* N dangling bond (backed by two Si) near the interface of SiO2 on Si3N4 (model 2), 1.2 Å into the amorphous Si3N4 from interface 2: r2SCAN meta-GGA (remark: one site in one model; the same calculation in HSE06 missed its lab check) (0/-1) charge transition level above the VBM of amorphous Si₃N₄ 1.01 eV